Calculated properties

r2SCAN predicts that Mg2Zn3S2Se3 (space group Imm2) (+2% biaxial strain in the (010) plane, other dimensions held) has a calculated band gap of 2.31 eV.
r2SCAN+D3(BJ) gives C22H18O2 (space group P-1) (at 1 GPa) a calculated band gap of 2.24 eV.
vdW-DF-cx predicts that C2H12Ga2N2 (space group P21/c) has a calculated band gap of 4.94 eV.
HSEsol predicts that AlCr2O6Y (space group R3, no. 146) (R3 configuration, 50% heteroatomic pairs) (remark: not the ground state) has a calculated band gap of 4.31 eV.
HSE06 gives AsGa3In3P2Sb3 (space group P1, no. 1) a calculated band gap of 0.46 eV.
HSE06 gives AlRhRu2 (space group P4/mmm, no. 123) a calculated band gap of 0.00 eV.
LDA predicts that BiSc4Se3 (space group P2/c, no. 13) has a calculated band gap of 0.00 eV.
DSH gives O3SbSc (space group R3m, no. 160) a calculated band gap of 5.39 eV.
evGW0@PBEsol predicts that La2TaNbO8 (space group P2) (+0.75% shear strain between [100] and [010]) has a calculated band gap of 5.81 eV.
TASK gives Al2As3In4Sb3 (space group P-4m2, no. 115) (+2.4% isotropic strain within the (001) plane) a calculated band gap of 0.65 eV.
HSE06 predicts that Co2Pt5Zr (space group I4/mmm, no. 139) (in the ferromagnetic phase) has a calculated band gap of 0.00 eV.
r2SCAN predicts that Au2O4Sc (space group I41/a, no. 88) has a calculated band gap of 0.00 eV.
PBEsol+DMFT gives Co5Ti3 (space group Cmmm, no. 65) (ε_[001] = +0.5%, uniaxial) a calculated band gap of 0.00 eV.
HSE06 gives Cs2F6GaK (space group Fm-3m, no. 225) a calculated band gap of 8.49 eV.
PBEsol predicts that Pd8In2SnPbSb4 (space group Cmmm) has a calculated band gap of 0.00 eV.
PBEsol predicts that Ag2CO3 (space group P21/m) has a calculated band gap of 0.46 eV. In experiments on it, the band gap is 2.5 eV (monoclinic).